Calculated properties

compound & system & method & remark & result \\
\hline
near-interface O vacancy in a-SiO2/β-Ga2O3(-201) & 2.9 Å into the β-Ga2O3 from interface 1, at a site bonded to 4 Ga & TASK & one site in one model; a metastable level in HSE06; the same calculation in HSE06 missed its lab check & (+1/0) trap energy level above the β-Ga2O3 valence band (E_T − E_V) 1.78 eV; (0/-1) trap energy level above the β-Ga2O3 valence band (E_T − E_V) 3.68 eV \\
O interstitial near the interface of a-Al2O3 and the (-201) face of β-phase Ga2O3 & 0.7 Å into the β-Ga2O3 from interface 1, bonded to 3 Ga at charge +1, bonded to 3 Ga at charge -2 & TASK & one site in one model; a metastable level in HSE06; not converged with the cell's size; its depth differs with its charge; the same calculation in HSE06 missed its lab check & (-1/-2) trap energy level above the β-Ga2O3 valence band (E_T − E_V) 2.04 eV \\